| compound | system | theory | remark | adsorption energy of the intact molecule, negative when bound [eV] |
|---|---|---|---|---|
| methylated a-SiO2 (SiOCH model) with 2.8 Si-CH3 and 1.4 OH per nm² | AlCl3 adsorbed, in-plane cell area 1.45 nm² | HSE06-D3(BJ)//r²SCAN+rVV10 | not checked against measurements; one patch of a glass that a learned potential made; the slab may have a lower form | -1.52 |
| a-Si3N4 slab terminated by NH2 (4.3 nm⁻²) and NH (4.3 nm⁻²) | bis(cyclopentadienyl)dimethylhafnium adsorbed, in-plane cell area 1.16 nm² | HSE06-D3(BJ)//r²SCAN+rVV10 | not checked against measurements; one patch of a glass that a learned potential made; the slab has a lower form | -0.98 |